We ran HSE06@PBE on the monoclinic LiYO2 (010) surface in P21/c, monoclinic (9.1 Å film) and found that its computed minimum direct band gap is 4.416 eV. We ran PBE on the (11-20) surface of AlVC2 in P3m1 (8.5 Å film) and found that its surface energy γ is 1.91 J m-2.